First-principles data

Task: estimate the r²SCAN result for Ti substituting for Cu at the (111) coherent twin boundary in Cu [Fm-3m] (remark: this method missed its lab check).
Answer: change in the fault energy per 1% of sites (estimated for a dilute random solution) 0.6 mJ/m²

Q: What does harmonic transition-state theory on optB88-vdW//rev-vdW-DF2 give for dissociation of adsorbed CHNH<sub>2</sub> into CNH<sub>2</sub>* and H* on Si-terminated C54 TiSi<sub>2</sub>(111) (remark: the same calculation in rev-vdW-DF2 missed its lab check on barriers)?
A: The log10 of the forward rate constant in s⁻¹ (200 °C) is 5.7, the log10 of the forward rate constant in s⁻¹ (300 °C) is 7.1, the log10 of the forward rate constant in s⁻¹ (400 °C) is 8.1 and the log10 of the backward rate constant in s⁻¹ (300 °C, per site at unit coverages) is 9.1.